Crystal  Symmetry  Theory  Remark  Result
holmium ferrite (HoFeO₃)  Pnma, #62  r2SCAN+U  -  Ho 5d orbital occupancy per atom 1.2; band center ε_5d − E_VBM of occupied Ho states -3.15 eV; Fe 3d orbital occupancy per atom 5.7; band center ε_3d − E_VBM of occupied Fe states -5.44 eV; O 2p orbital occupancy per atom 5.1; band center ε_2p − E_VBM of occupied O states -2.51 eV
vanadium molybdenum oxide (V₃MoO₆)  R3, #146  r2SCAN+U  -  Pugh ratio (K/G) 3.47; longitudinal elastic wave velocity (vl) 7.44 km/s; transverse sound velocity 3.40 km/s; Debye velocity 3.83 km/s; characteristic Debye temperature Θ 519 K; lower limit of lattice thermal conductivity 1.6 W/(m K)
ordered Cs₀.₅K₀.₃₇₅Na₀.₁₂₅F  R-3m, #166  r2SCAN shifted to the HSE06 gap  -  ordinary refractive index at 589 nm 1.49; refractive index at 589 nm for light polarized along c 1.48
YSb₃O₉  Cmcm, #63  r2SCAN meta-GGA  -  VB1–VB2 splitting 0.00 eV
C₉H₁₇B₉FeO₂  P-1, #2  r2SCAN+rVV10 shifted to the HSE06 gap  -  absorption threshold for vertical transitions at α = 1 μm⁻¹ 3.92 eV; computed onset–gap separation (E_onset − E_gap) 0.03 eV; absorption threshold for vertical transitions at α = 10 μm⁻¹ 4.00 eV; α_direct at λ = 589 nm 0.00 per μm; ideal solar cell efficiency η (thickness L = 0.5 μm, direct absorption) 0.1 %
Cu₂Zn(SO₃)₂·2H₂O  P2₁/c, #14  r2SCAN meta-GGA  -  Cu 3d orbital occupancy per atom 9.7; band center ε_3d − E_VBM of occupied Cu states -0.78 eV; Zn 3d orbital occupancy per atom 10; band center ε_3d − E_VBM of occupied Zn states -5.67 eV; H 1s orbital occupancy per atom 0.3; band center ε_1s − E_VBM of occupied H states -8.85 eV
CuTi2Se4  C2/m  r2SCAN meta-GGA  metallic, and in good metals electrons carry most of the heat  Pugh ratio (K/G) 1.93; longitudinal elastic wave velocity (vl) 4.41 km/s; transverse sound velocity 2.44 km/s; Debye velocity 2.72 km/s; characteristic Debye temperature Θ 301 K; lower limit of lattice thermal conductivity 0.71 W/(m K)
Ag₂Mn₂Fe(PO₄)₃  C2, #5  r2SCAN+U  -  E_form -2.08 eV/atom